DFT (PBEsol) run on Ru [P63/mmc], adsorbed atomic O on the (0001) surface, unreconstructed, with the B step (close-packed, with a triangular microfacet), on the vicinal (01-19) surface with terraces 10.5 Å wide on average, between A and B steps in turn, one O per 8.1 Å of step, with O at the step, in an hcp hollow, bonded to 2 Ru of the terrace and 1 Ru of the step's edge finished: Δz above the unrelaxed step-edge atoms = 1.13 angstrom, lateral position relative to the bulk-terminated step edge (lower-terrace side positive) = -1.57 angstrom, nearest O–Ru separation = 1.99 angstrom
DFT (PBEsol) run on Cu [Fm3̄m], manganese impurity atom on the (111) facet, substitutional Mn on an edge Cu site of the {100}-microfaceted (A) step of unreconstructed (557), terrace width 12.4 Å, Mn spacing 7.6 Å along the step finished: Δz above the unrelaxed step-edge atoms = -0.02 angstrom, lateral position relative to the bulk-terminated step edge (lower-terrace side positive) = 0.00 angstrom, nearest Mn–Cu separation = 2.54 angstrom
DFT (PBEsol) run on Ag [Fm3̄m], atomic Cl_ads on the (111) face, stepped (557) surface, no reconstruction, close-packed A steps separated by 14.1 Å terraces, Cl adsorbed every 8.6 Å along the step in a threefold hcp site formed by 2 edge and 1 terrace Ag atoms finished: Δz above the unrelaxed step-edge atoms = 1.87 angstrom, lateral position relative to the bulk-terminated step edge (lower-terrace side positive) = -0.54 angstrom, nearest Cl–Ag separation = 2.52 angstrom
DFT (PBEsol) run on Ni [Fm3̄m], atomic S_ads on the (111) face, unreconstructed, with the A step (close-packed, with a square microfacet), on the vicinal (557) surface with terraces 12.0 Å wide, one S per 7.3 Å of step, with S at the step, bonded to 2 Ni of the step's foot, 2 Ni of the step's edge and 1 Ni of the terrace finished: Δz above the unrelaxed step-edge atoms = -0.24 angstrom, lateral position relative to the bulk-terminated step edge (lower-terrace side positive) = 1.80 angstrom, nearest S–Ni separation = 2.19 angstrom
DFT (PBEsol) run on Mo [Im3̄m], aluminum impurity atom on the (110) facet, (5 4 1̄) vicinal slab, no reconstruction, steps ∥ [11̄1], terraces 11.5 Å across, 1 step-bound Al adatom/8.1 Å of step finished: Δz above the unrelaxed step-edge atoms = -0.17 angstrom, lateral position relative to the bulk-terminated step edge (lower-terrace side positive) = 2.45 angstrom, nearest Al–Mo separation = 2.59 angstrom
DFT (PBEsol) run on Pd [Fm-3m], solute In on the (111) surface, unreconstructed, with the A step (close-packed, with a square microfacet), on the vicinal (557) surface with terraces 13.4 Å wide, one In per 8.2 Å of step, with In in place of a step-edge Pd atom finished: Δz above the unrelaxed step-edge atoms = 0.02 angstrom, lateral position relative to the bulk-terminated step edge (lower-terrace side positive) = -0.04 angstrom, nearest In–Pd separation = 2.74 angstrom